First-principles data

With r2SCAN, we obtain for Ta4IrCu3 (Pmmm) a density of states within about 0.2 eV of the Fermi level of 0.736 states/eV per atom. With LDA, we obtain for HgSiCl6 (R-3, #148) (remark: doubtful: it includes the strain energy of another functional's geometry) a formation energy of -1.14 eV per atom. Calculations on ordered Ba0.75Ca0.25S (P4/mmm, #123) (cell parameters taken from Ba3CaSe4) with PET-OMat-S (machine-learned potential) yield an elastic constant C44 of 20.36 GPa, a Poisson's ratio (Hill average) of 0.190, a longitudinal speed of sound in a polycrystal of 3.869 km/s, a transverse speed of sound in a polycrystal of 2.394 km/s and an elastic Debye temperature of 240.2 K. With r2SCAN-L, we obtain for CaMg5Se6 (C2/m, #12) (+0.8% isotropic strain within the (100) plane) a volume of 21.4 Å³ per atom.